Simulation summary

According to r²SCAN-D4//ωB97X-D3(BJ), the gas-phase dissociative ionization e⁻ + MeNO2 → NO2 + CH3⁺ + 2 e⁻ (parent molecule: nitromethane) has a thermochemical threshold energy at 0 K of 12.39 eV.
At the ωB97M-V//ωB97X-D3(BJ) level, the Mo(O)HCl⁻ + O dissociation channel of electron attachment to an isolated MoO2HCl molecule (remark: not checked against measurements; unsure, as CCSD(T) disagrees) shows a thermochemical threshold energy at 0 K of 4.23 eV.
At the ωB97M-V//ωB97X-D3(BJ) level, the gas-phase dissociative ionization e⁻ + InCl2(dmp) → InCl(dmp) + Cl⁺ + 2 e⁻ (dmp: 3-dimethylaminopropyl) (remark: not checked against measurements) shows a thermochemical threshold energy at 0 K of 17.25 eV.
At the B2GP-PLYP-D3(BJ)//ωB97X-D3(BJ) level, the gas-phase DI process [TaCl5]2 + e⁻ → TaCl5 + TaCl5⁺ + 2 e⁻ (remark: not checked against measurements) shows a thermochemical threshold energy at 0 K of 11.26 eV.
According to PBE0-D3(BJ)//ωB97X-D3(BJ), the gas-phase DEA pathway of RhCl2(NH2) with RhCl2⁻ as the ionic fragment and NH2 as the neutral fragment (remark: not checked against measurements; a ground state's spin is unsure) has a thermochemical threshold energy at 0 K of -1.09 eV.
At the CCSD(T)//ωB97X-D3(BJ) level, dissociative electron attachment to gas-phase GeH(OH)3 forming OH⁻ and GeH(OH)2 (remark: not checked against measurements) shows a thermochemical threshold energy at 0 K of 2.84 eV.
At the B2GP-PLYP-D3(BJ)//ωB97X-D3(BJ) level, the Cl⁻ + AsF2⁺ ion-pair channel of gas-phase AsF2Cl under electron impact (remark: not checked against measurements) shows a thermochemical threshold energy at 0 K of 8.95 eV.
At the B2GP-PLYP-D3(BJ)//ωB97X-D3(BJ) level, the electron-induced dipolar dissociation of gaseous MoH2Cl4 into Cl⁻ and rearranged MoH2Cl3⁺ (remark: not checked against measurements; the neutral has a lower form) shows a thermochemical threshold energy at 0 K of 6.91 eV.
At the r²SCAN-D4//ωB97X-D3(BJ) level, the gas-phase dissociative ionization e⁻ + ZnMe(NEtMe) → ZnMe⁺ + NEtMe + 2 e⁻ (remark: not checked against measurements) shows a thermochemical threshold energy at 0 K of 10.25 eV.
At the ωB97M-V//ωB97X-D3(BJ) level, the gas-phase dissociative ionization e⁻ + allyl → CH2=C=CH2 + H⁺ + 2 e⁻ (parent molecule: allyl radical) (remark: not checked against measurements) shows a thermochemical threshold energy at 0 K of 15.83 eV.
At the PBE0-D3(BJ)//ωB97X-D3(BJ) level, the gas-phase dissociative electron attachment e⁻ + BH3(NMe3) → BH2(NMe3) + H⁻ (remark: not checked against measurements) shows a thermochemical threshold energy at 0 K of 3.57 eV.
At the B2GP-PLYP-D3(BJ)//ωB97X-D3(BJ) level, the gas-phase dissociative ionization e⁻ + GeH3(iPr) → GeH3⁺ + iPr + 2 e⁻ (remark: not checked against measurements) shows a thermochemical threshold energy at 0 K of 10.92 eV.
According to CCSD(T)//ωB97X-D3(BJ), the gas-phase dissociative ionization e⁻ + Ga(OEt)2 → Ga(OEt) + OEt⁺ (rearranged) + 2 e⁻ (remark: not checked against measurements) has a thermochemical threshold energy at 0 K of 7.89 eV.
According to r²SCAN-D4//ωB97X-D3(BJ), the gas-phase dissociative electron attachment e⁻ + RhO → Rh⁻ + O (remark: not checked against measurements; an atom's spin-orbit lowering may be too small) has a thermochemical threshold energy at 0 K of 3.40 eV.
At the ωB97M-V//ωB97X-D3(BJ) level, the gas-phase dissociative ionization e⁻ + Ru(Me-amd)(CO)2 → Ru(Me-amd)(CO)⁺ + CO + 2 e⁻ (Me-amd: N,N'-dimethylacetamidinato) (remark: not checked against measurements; far from the other functionals) shows a thermochemical threshold energy at 0 K of 8.57 eV.
At the PBE0-D3(BJ)//ωB97X-D3(BJ) level, the gas-phase EI fragmentation pathway CH2FCN + e⁻ → CH2CN + F⁺ + 2e⁻ (parent molecule: fluoroacetonitrile) shows a thermochemical threshold energy at 0 K of 21.47 eV.
At the r²SCAN-D4//ωB97X-D3(BJ) level, the gas-phase dissociative ionization e⁻ + VO(NH2)2 → V(NH2)2⁺ + O + 2 e⁻ (remark: not checked against measurements) shows a thermochemical threshold energy at 0 K of 13.74 eV.
According to CCSD(T)//ωB97X-D3(BJ), dissociative electron capture by gaseous ReO2Br to give ReO2 + Br⁻ (remark: not checked against measurements; some of this molecule's thresholds have a large triples correction) has a thermochemical threshold energy at 0 K of 0.89 eV.
At the ωB97M-V//ωB97X-D3(BJ) level, the gas-phase dissociative ionization e⁻ + ZnEt2(NMe3) → ZnEt(NMe3) + C2H5⁺ + 2 e⁻ (remark: not checked against measurements) shows a thermochemical threshold energy at 0 K of 10.91 eV.
According to ωB97M-V//ωB97X-D3(BJ), the gas-phase ion-pair formation e⁻ + Ir(allyl)(CO)2 → Ir(CO)2⁻ + allyl⁺ + e⁻ (remark: not checked against measurements) has a thermochemical threshold energy at 0 K of 9.74 eV.
At the r²SCAN-D4//ωB97X-D3(BJ) level, the gas-phase dissociative electron attachment e⁻ + OsF4 → OsF3⁻ + F (remark: not checked against measurements; a ground state's spin is unsure) shows a thermochemical threshold energy at 0 K of 2.04 eV.
According to PBE0-D3(BJ)//ωB97X-D3(BJ), the gas-phase ion-pair formation e⁻ + TaBr5 → TaBr4⁺ + Br⁻ + e⁻ (remark: not checked against measurements) has a thermochemical threshold energy at 0 K of 6.50 eV.
According to ωB97M-V//ωB97X-D3(BJ), the gas-phase dissociative ionization e⁻ + Si(OH)(OEt)2 → Si(OEt)2 + OH⁺ + 2 e⁻ (remark: not checked against measurements) has a thermochemical threshold energy at 0 K of 16.17 eV.
According to CCSD(T)//ωB97X-D3(BJ), the gas-phase dissociative electron attachment e⁻ + SiMe2(SiH3) → SiMe(SiH3) + CH3⁻ (remark: not checked against measurements) has a thermochemical threshold energy at 0 K of 2.75 eV.